DFT results

We ran r2SCAN on a random alloy of Tc$_{0.367}$Si$_{0.633}$C (No. 216) and found that its ΔE$_{mix}$ is 240.1 meV per atom, its interaction parameter Ω is 2.068 eV per shared site, its net spin magnetic moment per atom is 0.03 μ_B/atom, its ρ$_{calc}$ is 4.92 g/cm³ and its relative volume of mixing ΔV$_{mix}$/V$_{Vegard}$ is 0.9 %.